Computed values

V_O defect in the interface region of a-SiO2 on a-InGaZnO4, interface model 2 (within a-InGaZnO4, 4.2 Å beyond interface 1, first shell of 3 Ga) was studied in TASK (remark: one site in one model; shallow levels aren't counted; includes a wider rearrangement of the stack; a lower structure may be missing), where its stable charge state at the VBM of amorphous InGaZnO4 equals 2 e and its stable defect charge for the Fermi level at the bottom of the conduction band of amorphous InGaZnO4 equals 0.00 e.